Computed values

W (tungsten) (Im-3m, No. 229), periodically ordered alloy containing 1 Ca_W per 16 W lattice sites, neutral W15Ca supercell, space group Pm-3m, uniaxial tension along [100], transverse stresses relaxed by DFT-r2SCAN => true tensile stress at 15% strain 27.7 GPa, true tensile stress at 17.5% strain 26.8 GPa
Ge (Fd-3m), ordered alloy with Mg on 1 of 16 Ge sites, neutral Ge15Mg cell of symmetry F-43m, in tension along [111], other stresses relaxed by RPBE => true tensile stress at 1% strain 0.74 GPa, true tensile stress at 2.5% strain 1.76 GPa, true tensile stress at 5% strain 3.38 GPa, true tensile stress at 7.5% strain 5.05 GPa, true tensile stress at 10% strain 6.52 GPa, true tensile stress at 12.5% strain 7.75 GPa
ZrSi2 (zirconium disilicide) (Cmcm, No. 63), C49-type, c < a < b, uniaxial tensile stress along [100], other stress components zero by DFT-r2SCAN (remark: past the first instability in r2SCAN) => true tensile stress at 25% strain 24.3 GPa
GeTe (R3m), polar rhombohedral structure, in tension along [10-11], other stresses relaxed by DFT-PBEsol => true tensile stress at 15% strain 3.25 GPa, true tensile stress at 17.5% strain 3.30 GPa, true tensile stress at 20% strain 3.32 GPa, true tensile stress at 22.5% strain 3.36 GPa, true tensile stress at 25% strain 3.36 GPa, true tensile stress at 27.5% strain 3.37 GPa
Mo (molybdenum) (Im-3m, No. 229), periodically ordered alloy containing 1 Fe_Mo per 16 Mo lattice sites, neutral Mo15Fe supercell, space group Pm-3m, uniaxial tension along [100], transverse stresses relaxed by DFT-r2SCAN => true tensile stress at 12.5% strain 27.8 GPa, true tensile stress at 13.8% strain 27.5 GPa, true tensile stress at 15% strain 26.7 GPa
NbC (Fm-3m), in tension along [100], other stresses relaxed by DFT-PBEsol => true tensile stress at 1% strain 6.46 GPa, true tensile stress at 2.5% strain 14.8 GPa, true tensile stress at 5% strain 25.7 GPa
Co (cobalt) (P6_3/mmc, No. 194), constant hydrostatic P = 8 GPa, tension ∥ [0001], other σ_ij relaxed, σ and ε referenced to the state under P alone by RPBE (remark: past the first instability in PBEsol) => true tensile stress at 27.5% strain 40.1 GPa, true tensile stress at 30% strain 40.1 GPa, true tensile stress at 32.5% strain 40.1 GPa, true tensile stress at 35% strain 39.8 GPa, true tensile stress at 37.5% strain 39.3 GPa
SnS2 (tin disulfide) (P-3m1, No. 164), 1T polytype, uniaxial tension along [10-10], all other stress components relaxed by rev-vdW-DF2 => true tensile stress at 1% strain 1.06 GPa, true tensile stress at 2.5% strain 2.57 GPa, true tensile stress at 5% strain 4.78 GPa, true tensile stress at 7.5% strain 6.63 GPa, true tensile stress at 10% strain 8.06 GPa, true tensile stress at 12.5% strain 9.06 GPa